Simulation summary

r2SCAN+rVV10 predicts that a short-circuited Ir(001)/BaTiO3(001)/Ir(001) capacitor with a tetragonal P4mm film (16 cation planes thick, ending in TiO2 below and BaO above, fcc Ir strained to fit the film, abrupt single-domain model, polarized toward the top interface, planes counted from the interface that the polarization points away from) (remark: not checked against measurements) has a DOS(EF) of cation plane 7 of 6.6e-06 per eV per cation, a DOS(EF) of cation plane 8 of 8.2e-08 per eV per cation, a DOS(EF) of cation plane 9 of 1.7e-06 per eV per cation, a DOS(EF) of cation plane 10 of 4.5e-08 per eV per cation, a DOS(EF) of cation plane 11 of 2.3e-05 per eV per cation and a DOS(EF) of cation plane 12 of 1.6e-06 per eV per cation.

r2SCAN+rVV10 gives a P4mm KNbO3(001) slab between two SrO-terminated SrMoO3(001) electrodes held at the same potential (17 cation planes thick, ending in NbO2, cubic perovskite SrMoO3 strained to fit the film, abrupt single-domain model, planes counted from the interface that the polarization points away from) (remark: not checked against measurements) a DOS(EF) of cation plane 7 of 0.42 per eV per cation, a DOS(EF) of cation plane 8 of 0.0074 per eV per cation, a DOS(EF) of cation plane 9 of 0.73 per eV per cation, a DOS(EF) of cation plane 10 of 0.011 per eV per cation, a DOS(EF) of cation plane 11 of 0.90 per eV per cation and a DOS(EF) of cation plane 12 of 0.011 per eV per cation.

r2SCAN+rVV10 gives a wurtzite-phase AlN(0001) layer between two gold (111) contacts held at the same potential (film: 8 cation layers, single domain, electrodes: FCC Au strained to film, interfaces: abrupt, layer numbering: ascending in the direction of P) (remark: not checked against measurements; the electrode is strained by up to 6.6%) a DOS(EF) of cation plane 7 of 0.0034 per eV per cation and a DOS(EF) of cation plane 8 of 0.021 per eV per cation.

r2SCAN+rVV10 gives a wurtzite Zn0.67Mg0.33O(0001) film sandwiched between N-terminated TaN(111) electrodes under short-circuit conditions (film thickness: 8 cation planes, alloy order: zigzag minority-cation chains, electrodes: rock-salt TaN strained to the film, interfaces: abrupt, single domain, plane order: tail to head of P) (remark: not checked against measurements; an electrode reconstructed) a DOS(EF) of cation plane 7 of 0.00075 per eV per cation and a DOS(EF) of cation plane 8 of 0.0078 per eV per cation.

r2SCAN+rVV10 gives a wurtzite GaN(0001) film sandwiched between N-terminated NbN(111) electrodes under short-circuit conditions (film thickness 8 cation planes, misfit strain taken up by rock-salt NbN, sharp interfaces, no domain walls, P directed away from the interface at plane 1) (remark: not checked against measurements) a DOS(EF) of cation plane 7 of 0.0015 per eV per cation and a DOS(EF) of cation plane 8 of 0.011 per eV per cation.

r2SCAN+rVV10 predicts that a shorted capacitor of polar (Pca21) Hf0.5Zr0.5O2 (001) between Mo(110) electrodes (8 cation planes thick, ordered alloy, bcc Mo strained to fit the film, abrupt single-domain model, polarization counted from cubic fluorite, with La in place of all the outermost cations and 1/2 O removed for each outermost cation at its top interface, polarized toward the top interface, planes counted from the interface that the polarization points away from) (remark: not checked against measurements) has a DOS(EF) of cation plane 7 of 0.0094 per eV per cation and a DOS(EF) of cation plane 8 of 0.15 per eV per cation.

r2SCAN+rVV10 predicts that a zero-bias MIM junction of FE Hf0.5Zr0.5O2(001) (Pca2_1) with W(110) on both sides (8 cation planes thick, ordered alloy, bcc W strained to fit the film, abrupt single-domain model, polarization counted from cubic fluorite, with 1/2 O added for each outermost cation at its top interface, polarized toward the top interface, planes counted from the interface that the polarization points away from) (remark: not checked against measurements) has a DOS(EF) of cation plane 7 of 0.0046 per eV per cation and a DOS(EF) of cation plane 8 of 0.090 per eV per cation.

r2SCAN+rVV10 predicts that a shorted capacitor of polar (Pca21) ZrO2 (001) between N-ended TaN(111) electrodes (8 cation planes thick, rock-salt TaN strained to fit the film, abrupt single-domain model, polarization counted from cubic fluorite, polarity named as it started, planes counted from the interface that the polarization points away from) (remark: not checked against measurements; the film didn't stay uniform, so its phase and any polarization are only the starting ones; an electrode reconstructed) has a DOS(EF) of cation plane 7 of 0.00075 per eV per cation and a DOS(EF) of cation plane 8 of 0.020 per eV per cation.

r2SCAN+rVV10 predicts that an MFM capacitor at 0 V (ferroelectric: Pca21 HfO2 (001), both electrodes: Si-terminated MoSi2 (001)) (8 cation planes thick, tetragonal MoSi2 strained to fit the film, abrupt single-domain model, polarization counted from cubic fluorite, planes counted from the interface that the polarization points away from) (remark: not checked against measurements) has a DOS(EF) of cation plane 7 of 0.0080 per eV per cation and a DOS(EF) of cation plane 8 of 0.11 per eV per cation.

r2SCAN+rVV10 gives a zero-bias MIM junction of FE Hf0.5Zr0.5O2(001) (Pca2_1) with Ir(110) on both sides (8 cation layers, ordered alloy, fcc Ir strained to match the film, abrupt interfaces, single domain, polarization referenced to cubic fluorite, layers numbered along the polarization direction) (remark: not checked against measurements) a DOS(EF) of cation plane 7 of 0.0050 per eV per cation and a DOS(EF) of cation plane 8 of 0.092 per eV per cation.

r2SCAN+rVV10 predicts that a shorted capacitor of tetragonal (P4mm) PbTiO3 (001) between Pt(001) electrodes (13 cation planes thick, ending in TiO2, fcc Pt strained to fit the film, abrupt single-domain model, planes counted from the interface that the polarization points away from) (remark: not checked against measurements) has a DOS(EF) of cation plane 7 of 6.1e-05 per eV per cation, a DOS(EF) of cation plane 8 of 1.4e-05 per eV per cation, a DOS(EF) of cation plane 9 of 0.00097 per eV per cation, a DOS(EF) of cation plane 10 of 0.00073 per eV per cation, a DOS(EF) of cation plane 11 of 0.024 per eV per cation and a DOS(EF) of cation plane 12 of 0.045 per eV per cation.

r2SCAN+rVV10 predicts that a wurtzite Al0.75Y0.25N(0001) film sandwiched between N-terminated NbN(111) electrodes under short-circuit conditions (film thickness: 8 cation planes, alloy order: zigzag minority-cation chains, electrodes: rock-salt NbN strained to the film, interfaces: abrupt, single domain, plane order: tail to head of P) (remark: not checked against measurements; the electrode is strained by up to 7.4%; an electrode reconstructed) has a DOS(EF) of cation plane 7 of 0.00036 per eV per cation and a DOS(EF) of cation plane 8 of 0.0042 per eV per cation.

r2SCAN+rVV10 predicts that an MFM capacitor at 0 V (ferroelectric: Pca21 Hf0.5Zr0.5O2 (001), both electrodes: Si-terminated CoSi2 (001)) (8 cation planes thick, ordered alloy, fluorite-type CoSi2 strained to fit the film, abrupt single-domain model, polarization counted from cubic fluorite, planes counted from the interface that the polarization points away from) (remark: not checked against measurements; the electrode is strained by up to 5.1%) has a DOS(EF) of cation plane 7 of 0.0048 per eV per cation and a DOS(EF) of cation plane 8 of 0.14 per eV per cation.

r2SCAN+rVV10 gives a zero-bias MIM junction of FE ZrO2(001) (Pca2_1) with Ti(0001) on both sides (8 cation planes thick, hcp Ti strained to fit the film, abrupt single-domain model, polarization counted from cubic fluorite, planes counted from the interface that the polarization points away from) (remark: not checked against measurements; the film became distorted at an interface) a DOS(EF) of cation plane 7 of 0.047 per eV per cation and a DOS(EF) of cation plane 8 of 0.21 per eV per cation.

r2SCAN+rVV10 gives a shorted capacitor of polar (Pca21) Hf0.5Zr0.5O2 (001) between N-ended VN(111) electrodes (8 cation planes thick, ordered alloy, rock-salt VN strained to fit the film, abrupt single-domain model, polarization counted from cubic fluorite, planes counted from the interface that the polarization points away from) (remark: not checked against measurements; an electrode reconstructed) a DOS(EF) of cation plane 7 of 0.0013 per eV per cation and a DOS(EF) of cation plane 8 of 0.024 per eV per cation.

r2SCAN+rVV10 predicts that a wurtzite Al0.75Sc0.25N(0001) film sandwiched between N-terminated ZrN(111) electrodes under short-circuit conditions (8 cation planes thick, ordered alloy with zigzag chains of the rarer cation, rock-salt ZrN strained to fit the film, single domain, planes counted from the interface that the polarization points away from) (remark: not checked against measurements; an electrode reconstructed; an interface reacted) has a DOS(EF) of cation plane 7 of 0.00048 per eV per cation and a DOS(EF) of cation plane 8 of 0.0034 per eV per cation.

r2SCAN+rVV10 predicts that an MFM capacitor at V = 0 (film: Pca21 Hf0.5Zr0.5O2 (001), both electrodes: TiN (111) with Ti termination) (8 cation planes thick, ordered alloy, rock-salt TiN strained to fit the film, abrupt single-domain model, polarization counted from cubic fluorite, with Ti in place of all the outermost cations at its top interface, polarized away from the top interface, planes counted from the interface that the polarization points away from) (remark: not checked against measurements; the film became distorted at an interface) has a DOS(EF) of cation plane 7 of 0.047 per eV per cation and a DOS(EF) of cation plane 8 of 0.31 per eV per cation.

r2SCAN+rVV10 gives a wurtzite Al0.67Sc0.33N(0001) film sandwiched between N-terminated TaN(111) electrodes under short-circuit conditions (film thickness: 8 cation planes, alloy order: zigzag minority-cation chains, electrodes: rock-salt TaN strained to the film, interfaces: abrupt, single domain, plane order: tail to head of P) (remark: not checked against measurements; the electrode is strained by up to 5.4%; an electrode reconstructed) a DOS(EF) of cation plane 7 of 0.0012 per eV per cation and a DOS(EF) of cation plane 8 of 0.012 per eV per cation.

r2SCAN+rVV10 gives a wurtzite-phase AlN(0001) layer between two platinum (111) contacts held at the same potential (film: 12 cation layers, single domain, electrodes: FCC Pt strained to film, interfaces: abrupt, layer numbering: ascending in the direction of P) (remark: not checked against measurements; an electrode reconstructed) a DOS(EF) of cation plane 7 of 2.8e-06 per eV per cation, a DOS(EF) of cation plane 8 of 1.5e-05 per eV per cation, a DOS(EF) of cation plane 9 of 8.3e-05 per eV per cation, a DOS(EF) of cation plane 10 of 0.00049 per eV per cation, a DOS(EF) of cation plane 11 of 0.0046 per eV per cation and a DOS(EF) of cation plane 12 of 0.0082 per eV per cation.

r2SCAN+rVV10 predicts that a shorted capacitor of tetragonal (P4mm) BaTiO3 (001) between Ru-ended RuAl(001) electrodes (16 cation planes thick, ending in TiO2 below and BaO above, CsCl-type RuAl strained to fit the film, abrupt single-domain model, polarized toward the top interface, planes counted from the interface that the polarization points away from) (remark: not checked against measurements; the electrode is strained by up to 5.9%) has a DOS(EF) of cation plane 7 of 0.00018 per eV per cation, a DOS(EF) of cation plane 8 of 4.4e-06 per eV per cation, a DOS(EF) of cation plane 9 of 0.00049 per eV per cation, a DOS(EF) of cation plane 10 of 2.3e-05 per eV per cation, a DOS(EF) of cation plane 11 of 0.0033 per eV per cation and a DOS(EF) of cation plane 12 of 0.00018 per eV per cation.

r2SCAN+rVV10 gives a short-circuited RhAl(110)/wurtzite GaN(0001)/RhAl(110) capacitor (abrupt single-domain model, 8 cation planes across the film, CsCl-type RhAl lattice-matched to the film by strain, polarization pointing toward higher plane numbers) (remark: not checked against measurements; the electrode is strained by up to 7.4%) a DOS(EF) of cation plane 7 of 0.0091 per eV per cation and a DOS(EF) of cation plane 8 of 0.042 per eV per cation.

r2SCAN+rVV10 gives a short-circuited Ru(0001)/wurtzite Al0.67Sc0.33N(0001)/Ru(0001) capacitor (8 cation planes thick, ordered alloy with zigzag chains of the rarer cation, hcp Ru strained to fit the film, abrupt single-domain model, planes counted from the interface that the polarization points away from) (remark: not checked against measurements) a DOS(EF) of cation plane 7 of 0.013 per eV per cation and a DOS(EF) of cation plane 8 of 0.050 per eV per cation.

r2SCAN+rVV10 gives a shorted capacitor of tetragonal (P4mm) PbTiO3 (001) between SrO-ended SrRuO3(001) electrodes (21 cation planes thick, ending in TiO2, cubic perovskite SrRuO3 strained to fit the film, abrupt single-domain model, planes counted from the interface that the polarization points away from) (remark: not checked against measurements) a DOS(EF) of cation plane 7 of 5.1e-07 per eV per cation, a DOS(EF) of cation plane 8 of 1.4e-07 per eV per cation, a DOS(EF) of cation plane 9 of 4.5e-08 per eV per cation, a DOS(EF) of cation plane 10 of 3.9e-08 per eV per cation, a DOS(EF) of cation plane 11 of 6.6e-08 per eV per cation and a DOS(EF) of cation plane 12 of 2.4e-07 per eV per cation.

r2SCAN+rVV10 predicts that a shorted ferroelectric capacitor with P4mm KNbO3(001) meeting the terminal Ni plane of NiAl(001) at both interfaces (abrupt interfaces, CsCl-type NiAl strained to match a single-domain, KO-terminated film of 17 cation planes, numbered from the film face carrying negative bound charge) (remark: not checked against measurements) has a DOS(EF) of cation plane 7 of 1.5e-06 per eV per cation, a DOS(EF) of cation plane 8 of 2.5e-05 per eV per cation, a DOS(EF) of cation plane 9 of 4.7e-07 per eV per cation, a DOS(EF) of cation plane 10 of 4.5e-05 per eV per cation, a DOS(EF) of cation plane 11 of 2.4e-06 per eV per cation and a DOS(EF) of cation plane 12 of 0.00036 per eV per cation.

r2SCAN+rVV10 predicts that a zero-bias MIM junction of FE HfO2(001) (Pca2_1) with Pt(111) on both sides (8 cation planes thick, fcc Pt strained to fit the film, abrupt single-domain model, polarization counted from cubic fluorite, planes counted from the interface that the polarization points away from) (remark: not checked against measurements; the electrode is strained by up to 6.2%; an electrode reconstructed) has a DOS(EF) of cation plane 7 of 0.0041 per eV per cation and a DOS(EF) of cation plane 8 of 0.053 per eV per cation.

r2SCAN+rVV10 predicts that a short-circuited Ru(0001)/wurtzite Al0.86Sc0.14N(0001)/Ru(0001) capacitor (8 cation planes thick, ordered alloy with zigzag chains of the rarer cation, hcp Ru strained to fit the film, abrupt single-domain model, planes counted from the interface that the polarization points away from) (remark: not checked against measurements) has a DOS(EF) of cation plane 7 of 0.0086 per eV per cation and a DOS(EF) of cation plane 8 of 0.042 per eV per cation.

r2SCAN+rVV10 predicts that a wurtzite-phase Al0.67Sc0.33N(0001) layer between two platinum (111) contacts held at the same potential (8 cation planes thick, ordered alloy with zigzag chains of the rarer cation, fcc Pt strained to fit the film, single domain, with 1 N added for each outermost cation at its top interface, polarized toward the top interface, planes counted from the interface that the polarization points away from) (remark: not checked against measurements) has a DOS(EF) of cation plane 7 of 0.0011 per eV per cation and a DOS(EF) of cation plane 8 of 0.010 per eV per cation.

r2SCAN+rVV10 gives a shorted ferroelectric capacitor of (001)-oriented HfO2 (space group Pca2_1) with LaO-terminated LaNiO3(001) electrodes (8 cation planes thick, cubic perovskite LaNiO3 strained to fit the film, abrupt single-domain model, polarization counted from cubic fluorite, planes counted from the interface that the polarization points away from) (remark: not checked against measurements; the electrode is strained by up to 6.6%; an electrode reconstructed) a DOS(EF) of cation plane 7 of 7.7e-05 per eV per cation and a DOS(EF) of cation plane 8 of 0.0024 per eV per cation.

r2SCAN+rVV10 predicts that a short-circuited Ag(001)/PbZr0.5Ti0.5O3(001)/Ag(001) capacitor with a tetragonal P4mm film (17 cation planes thick, ending in PbO, ordered alloy, fcc Ag strained to fit the film, single domain, planes counted from the interface that the polarization points away from) (remark: not checked against measurements; an interface reacted) has a DOS(EF) of cation plane 7 of 1.1e-06 per eV per cation, a DOS(EF) of cation plane 8 of 6e-07 per eV per cation, a DOS(EF) of cation plane 9 of 4.6e-07 per eV per cation, a DOS(EF) of cation plane 10 of 1.2e-06 per eV per cation, a DOS(EF) of cation plane 11 of 5e-06 per eV per cation and a DOS(EF) of cation plane 12 of 2.6e-05 per eV per cation.

r2SCAN+rVV10 gives a shorted capacitor of wurtzite Al0.67Sc0.33N (0001) between Al(111) electrodes (8 cation planes thick, ordered alloy with zigzag chains of the rarer cation, fcc Al strained to fit the film, abrupt single-domain model, planes counted from the interface that the polarization points away from) (remark: not checked against measurements; an electrode reconstructed) a DOS(EF) of cation plane 7 of 0.0083 per eV per cation and a DOS(EF) of cation plane 8 of 0.067 per eV per cation.

r2SCAN+rVV10 gives a wurtzite-phase AlN(0001) layer between two tungsten (110) contacts held at the same potential (10 cation planes thick, bcc W strained to fit the film, abrupt single-domain model, planes counted from the interface that the polarization points away from) (remark: not checked against measurements) a DOS(EF) of cation plane 7 of 4.1e-05 per eV per cation, a DOS(EF) of cation plane 8 of 0.00053 per eV per cation, a DOS(EF) of cation plane 9 of 0.0038 per eV per cation and a DOS(EF) of cation plane 10 of 0.020 per eV per cation.

r2SCAN+rVV10 gives a zero-bias MIM junction of FE Hf0.5Zr0.5O2(001) (Pca2_1) with Zr(0001) on both sides (8 cation planes thick, ordered alloy, hcp Zr strained to fit the film, abrupt single-domain model, polarization counted from cubic fluorite, planes counted from the interface that the polarization points away from) (remark: not checked against measurements; the electrode is strained by up to 6.6%; an electrode reconstructed) a DOS(EF) of cation plane 7 of 0.020 per eV per cation and a DOS(EF) of cation plane 8 of 0.25 per eV per cation.